With r2SCAN with semicore states, we obtain for an O atom (bonded to 2 In, 1 Ga and 1 Zn at 1.93 to 2.20 Å) in amorphous In-Ga-Zn oxide (In:Ga:Zn = 3:1:2) (defect-free, quenched sample 7) (remark: such values missed their lab check; a learned potential made the glass) a C_Q(¹⁷O) of 1.04 MHz.